{"formula": "Sc₃Mg₂Pd₃", "sg": "P6₃/mcm, hexagonal", "xc": "DFT (r2SCAN)", "elastic shear modulus [GPa]": 26, "tensile modulus [GPa]": 70}
{"formula": "Cu₂B₂SeS₃", "sg": "C2, monoclinic", "xc": "hybrid DFT (HSE06)", "theoretical direct gap E_g^dir [eV]": 2.57}
{"formula": "Pb3Zn3V2TeO14", "sg": "P321", "xc": "r2SCAN+rVV10", "E_form [eV atom⁻¹]": -1.86}
{"formula": "Cu₂GeSe₃", "sg": "Cc, monoclinic", "xc": "DFT (r2SCAN)", "incompressibility [GPa]": 68}
{"formula": "Sb4O5Cl2", "sg": "P21/c", "xc": "r2SCAN+rVV10", "magnetic moment per atom [Bohr magnetons per atom]": 0.00}
{"formula": "stannite-type CuZn₂GaSe₄", "xc": "r2SCAN+rVV10", "E_form [eV atom⁻¹]": -0.69}
{"formula": "ScHf3N", "sg": "Pmn21", "xc": "DFT (r2SCAN)", "V/N [Å³/atom]": 18.7}
{"formula": "Ba7Tl3O2", "sg": "Cmmm", "xc": "r2SCAN+rVV10", "incompressibility [GPa]": 35}
{"formula": "Zr₃C₂", "sg": "R3̄m, rhombohedral", "xc": "r2SCAN+rVV10", "E_form [eV atom⁻¹]": -0.87}
{"formula": "CdZnGe₂P₄", "sg": "I4̄, tetragonal", "xc": "phonons at Γ and the response to a field (r2SCAN)", "relative permittivity ε_r (static, AMSET input)": 12.8, "effective polar phonon energy [meV]": 42}
{"formula": "Ba₄GeAs₄", "sg": "P4̄3n, cubic", "xc": "r2SCAN+rVV10", "elastic shear modulus [GPa]": 22, "tensile modulus [GPa]": 56}
{"formula": "Zr₃Te", "sg": "I4̄, tetragonal", "xc": "DFT (r2SCAN)", "elastic shear modulus [GPa]": 43, "tensile modulus [GPa]": 114}